Al3Ga3S6Te2Se (space group Cm) by HSE06 hybrid DFT -> density 3.693 g/cm³, mean distance to the nearest neighbour 2.338 Å, lattice constant a 13.15 Å, lattice constant b 11.22 Å, lattice constant c 5.462 Å, β of the conventional cell 114.4 °
HfSn2PtSe8, Ga at the Sn position (GaSn) (site 2 of 2) in a sheet, 1 of 6 replaced by r2SCAN+D3(BJ)-ATM -> substitution energy 0.55 eV
USb (space group Fm-3m), (001) surface, 18.3 Å film by r2SCAN meta-GGA (remark: doubtful: the cell isn't fully relaxed) -> density of states within about 0.2 eV of the Fermi level 1.161 states/eV per atom, spin polarisation near the Fermi level 86.71 %, largest spin moment on one atom 2.696 μB
ScAgTe2 (space group P-3m1) by DFT-LDA (remark: doubtful: the gap is so narrow that the bands may be crossed or inverted) -> calculated band gap 0.09 eV
SrCaSi (space group P31m), neutral Sr on the Ca site (SrCa), 27-atom supercell, referenced to the pure elements by r2SCAN meta-GGA (remark: doubtful: it includes the strain energy of another functional's geometry) -> defect formation energy 0.37 eV
trirutile-type nickel tantalate, (001) slab, 13.5 Å thick film by PBEsol+DMFT -> largest lasting moment of a d shell in the paramagnet 1.935 μB, largest instantaneous moment of a d shell 1.959 μB
Sc6RuP2 (space group P31m), neutral Ru-on-P antisite, 27-atom cell, from the pure elements by BEEF-vdW (remark: doubtful: it includes the strain energy of another functional's geometry) -> defect formation energy 2.07 eV
HgZn2SeTe2 (space group P3m1), Cd substituting for Zn (site 2 of 4), 1 in 12 by r2SCAN meta-GGA -> lattice constant a 4.348 Å, lattice constant c 21.33 Å, mean distance from the doped site to its 4 nearest neighbours 2.801 Å, change in volume per atom 1.263 %
Ru2RhCoAl4 (space group R3m), (11-20) slab, 10.4 Å thick film by HSE06 hybrid DFT -> density of states within about 0.2 eV of the Fermi level 0.281 states/eV per atom
Cs2ZnP2Se6 (space group P-1), Cl substituting for Se (site 1 of 6), 1 in 24 by HSE06 hybrid DFT -> calculated widest gap near the Fermi level 1.379 eV, calculated gap between filled and empty levels 1.262 eV, net spin moment of the cell 1 μB, largest spin moment on one atom 0.245 μB
In3Te (space group R-3m) by r2SCAN+SOC -> density of states within about 0.2 eV of the Fermi level 0.384 states/eV per atom, mean Fermi velocity 9.470 10⁵ m/s
SiGeS4 (space group P21) by DFT-LDA -> calculated band gap 2.24 eV